DFT results

At the r2SCAN level, Ag3Sn in Cmcm, No. 63 shows a partial DOS of Ag 4d states at EF per eV and Ag atom of 0.046, a partial DOS of Sn 5s states at EF per eV and Sn atom of 0.059 and a partial DOS of Sn 5p states at EF per eV and Sn atom of 0.53.